First-principles data

crystal & space group & theory & remark & ΔH$_{mix}$ relative to Sn$_2$Ge$_7$Si (Cm) and Pb$_2$Ge$_7$Si (Cm) [meV atom⁻¹] \\
\hline
SnPbGe$_7$Si & Cm & LDA+SOC & doubtful: it includes the strain energy of another functional's geometry & 1.664 \\